1. Ca4SnAs4 [P-421c]: r2SCANh ΔH_f -1.1 eV atom⁻¹